DFT results

We ran mBEEF on Ti3InN (Pm-3m) and found that its volume is 14 A^3/atom.

When Zr3TiTa2Ge4 (Amm2, no. 38) is calculated with HISS+SOC, the calculated bandgap energy is 0.0 eV.

We ran PET-OMAD-S (machine-learned potential) on Sn2GePb (P-6m2, no. 187) and found that its Hill shear modulus is 15.85 GPa, its Young's modulus E in the Hill approximation is 42.00 GPa, its C11 is 61.06 GPa, its C12 is 31.26 GPa, its C13 is 25.91 GPa and its C33 is 72.36 GPa.

When WCo4Ir4 (Cm, no. 8) is calculated with r2SCAN meta-GGA, the magnetic moment per atom is 0.9 μB per atom.

When Cd2SeTe (P-4m2, no. 115) is calculated with Stillinger-Weber (force field), the volume is 31 A^3/atom.

We ran GGA-PBEsol on a 2D sheet of NaC12 (remark: doubtful) and found that its work function φ is 3.3 eV.

When YbNi2Ge2 (I4/mmm, no. 139) (uniaxial strain ∥ [001]: +3%) is calculated with r2SCAN meta-GGA, the volume is 16 A^3/atom.

When a 2D sheet of SnInBiTe4 (uniaxial strain εxx = +3%, x ∥ shortest lattice vector) is calculated with GGA-PBEsol, the mean NN distance is 2.956 Å, the vertical distance between the top and bottom atoms is 10.74 Å, the shortest Bi–neighbor distance in the first coordination shell is 2.991 Å, the largest Bi–ligand distance in the first coordination shell is 3.255 Å and the in-plane lateral strain is -0.860 %.